DFT results

We ran HSE on a Ge dopant on an Y site next to an O self-interstitial in cubic yttrium oxide (space group No. 206) (charge +2, spin 1/2, on the Y site with 6 O at a mean 2.28 Å, about C1 symmetry, nucleus: Y with 7 O at 2.23 to 2.54 Å, 2.26 Å from the atom with the most spin) (remark: the isotropic part lacks core polarization) and found that its smallest-magnitude principal value of the ⁸⁹Y hyperfine tensor is 5.44 MHz, its yttrium-89 principal hyperfine coupling of intermediate magnitude is 5.56 MHz and its ⁸⁹Y HFC principal value (largest in magnitude) is 6.13 MHz.